## Sc5In2N7 (space group C2/m), C2/m chemical order, 48% hetero-pairs
PET-OMat-S (machine-learned potential) results
E − E(C2/m order, 38% unlike pairs): 5.826 meV atom⁻¹